Calculated properties

1. K₂BiCPO₇ in P2₁/m, +3% uniaxial strain along [100]: optB88-vdW (remark: doubtful) orientationally averaged effective hole mass (harmonic average) 1.462 m_0